Calculated properties

Formula & Space group & Functional & Cell volume per atom [A^3/atom] \\
\hline
MgAu2C2 & P-3m1 & PET-OMat-S (machine-learned potential) & 14.3 \\